{"compound": "α-cristobalite SiO2(101) with 4.9 single silanols per nm²", "system": "Ga atom (in C6H19GaN3; bonded to 3 N, and to O of the surface) of reacted Ga(NMe2)3 (turned into C6H19GaN3 (with H from the slab, on O)), coverage 0.61 per nm²", "method": "PBEsol ΔSCF on r2SCAN+rVV10 geometries", "remark": "not checked against measurements; other products may be lower", "core-level Ga 2p3/2 binding-energy shift (relative to Ga bonded to 3 N in gaseous Ga(NMe2)3) [eV]": 0.51}
{"compound": "GaN(0001), with H on three in four of the top Ga atoms", "system": "surface Ga atom (bonded to H and 3 N; level with the surface's top heavy atom; one of 9 alike)", "method": "PBEsol ΔSCF on r2SCAN+rVV10 geometries", "remark": "its lab check passed, but had no case like this; the slab has an unscreened polarization field; the slab's own field lowers the top's lines by roughly 0.2 eV against the substrate's", "Ga 2p3/2 BE shift from the substrate signal [eV]": -0.32}
{"compound": "amorphous InGaZnO4 surface with OH at an areal density of 6.9 nm⁻²", "system": "surface Ga atom (bonded to H and 3 O; 0.9 Å below the adsorbate-free surface's top heavy atom) beside reacted trisilylamine (split into H8NSi3 (on O) and H (on Ga)), 0.86 nm⁻² coverage", "method": "HSE06 ΔSCF on r2SCAN+rVV10 geometries", "remark": "its lab check passed, but had no case like this; one small patch, and a learned potential made the glass; the surface is metastable, as it has a lower form; other products may be lower", "Ga 2p3/2 BE shift from the substrate signal [eV]": 0.19}
{"compound": "Si(100)-(2×1), with one Cl on each dimer atom", "system": "Ga atom (in C2H6Ga; bonded to 2 C, and to Cl of the surface) of reacted GaMe3 (split into C2H6ClGa (with Cl from the slab, with no bond to the surface) and CH3 (on Si)), coverage 0.85 per nm²", "method": "PBEsol ΔSCF on r2SCAN+rVV10 geometries", "remark": "not checked against measurements; other products may be lower", "chemical shift of the Ga 2p3/2 binding energy referenced to Ga bonded to 3 C in trimethylgallium (TMG) vapor [eV]": -0.07}